Computed values

With r2SCAN, we obtain for the complex formed by hydrogen at an interstitial site and a hafnium monovacancy in ordered Hf0.5Zr0.5O2 (Pc, No. 7) (an ordered alloy) (remark: the host may rearrange around v_Hf–H_i(+1); v_Hf(0) can rearrange into a lower defect; the host may rearrange around v_Hf(0); v_Hf can rearrange into a lower defect) a complex binding energy (positive = bound) for (V(Hf)-H(i))^{•} formed from V(Hf)^{×} + H(i)^{•} of 1.26 eV. Calculations on the CeIr2Si2 (101) surface (I4/mmm, No. 139) (terminated by Si over Ir) with r2SCAN yield a direction-averaged surface stress (tensile positive) of 1.1 N/m.